MgZrAu2 (Fm-3m) by GGA-PBEsol => mean atomic volume 18 Å³/atom
Lu3Ni4Ir2B3 (C222) by r²SCAN => magnetization M 0.0 μ_B/atom